Calculated properties

formula & symmetry & system & functional & result \\
\hline
alpha-Al2O3 & R-3c & Sr on Al's site, charge -1, Sr relaxed off the site & HSE & Sr self-force constant along the softest principal axis 11.4 eV/Å²; intermediate principal value of the onsite force-constant tensor Φ$_{ii}$ of the strontium atom 29.7 eV/Å²; on-site force constant of Sr along the stiffest direction 29.7 eV/Å² \\
MgO (magnesium oxide) & - & Sr$_\text{Mg}$ defect, neutral & r²SCAN & direction-independent on-site spring constant k of strontium 20.5 eV/Å² \\
AlN (aluminum nitride) & - & Sr$_\text{Al}$ defect, charge -1 & GGA-PBEsol & Sr self-force constant along the softest principal axis 15.6 eV/Å²; intermediate principal value of the onsite force-constant tensor Φ$_{ii}$ of the strontium atom 16.9 eV/Å²; on-site force constant of Sr along the stiffest direction 16.9 eV/Å² \\